crystal	symmetry	case	method	remark	lowest of the three principal elastic dipole components, charge +1, Fermi level pinned to the VBM (positive = lattice dilation) [eV]	intermediate principal component of the defect elastic dipole in charge state +1, Fermi energy at the valence-band maximum, positive for a defect that expands the host [eV]	largest principal value of the elastic dipole tensor in charge state +1 with the Fermi level at the VBM (positive for lattice expansion) [eV]
alpha-Al2O3	R-3c	Ga on Al's site next to La on Al's site, in its lowest form at each charge	DFT-r2SCAN	the supercell may bias an open shell's anisotropy; not checked against measurements	29.2	34.3	37.2